Calculations on the (100) surface of La5Ir2Zn5 (C2/m) (11.5 Å film) with r2SCAN yield a mean distance to the nearest neighbour of 2.693 Å, a distance between the film's outermost nuclei of 10.77 Å and a shortest distance between two atoms of 2.482 Å.
With HSE06, we obtain for a (112̄0) slab of GaCaLiF₆ (#149) (film 5.1 angstroms in thickness) a mean distance to the nearest neighbour of 1.844 Å, a distance between the film's outermost nuclei of 4.736 Å and a shortest distance between two atoms of 1.739 Å.